Calculated properties

[PBEsol] Sc3Au4Ga7 intermetallic (C2/m, No. 12): compression modulus = 107 GPa
[r2SCAN] gadolinium copper sulfide GdCuS2 (P2_1/c, No. 14): compression modulus = 84 GPa
[r2SCAN] CaCuBi intermetallic (P6_3/mmc, No. 194): compression modulus = 51 GPa
[r2SCAN+rVV10] LiCd2InTe4 (I-42m): compression modulus = 34 GPa
[r2SCAN] BaZnOSe (P63mc): compression modulus = 56 GPa
[r2SCAN] Fe6CoSi (P4/mmm): compression modulus = 183 GPa
[r2SCAN+U] FeAlTiO5 (Cmc21): compression modulus = 197 GPa
[r2SCAN] SrPtCd4 (P-6m2): compression modulus = 65 GPa
[r2SCAN] hcp Li: compression modulus = 13 GPa [expt.: Li (Im-3m): bulk modulus 12.1 GPa]
[r2SCAN] GdFe4Ga8 intermetallic (I4/mmm, No. 139): compression modulus = 99 GPa
[r2SCAN] scandium gallium nitride ScGaN2 (Pmc2_1, No. 26): compression modulus = 161 GPa
[r2SCAN+U+rVV10] manganese iron chloride MnFeCl4 (R-3m, No. 166): compression modulus = 25 GPa